{"formula": "an N vacancy near the interface of SiO2 on Si3N4", "case": "3.6 Å into the amorphous Si3N4 from interface 2, at a site bonded to 3 Si", "xc": "HISS", "remark": "one site in one model; the same calculation in HSE06 missed its lab check", "0/-1 CTL referenced to the VBM of amorphous Si₃N₄ [eV]": 3.59}